DFT results

LaRhO$_3$ (lanthanum rhodate) in Pnma, orthorhombic, N$_{O}$ | the study of a defect (r²SCAN, against HSE06's band edges) | defect's formation energy in mid-gap, under the growth that favours it 2.64 eV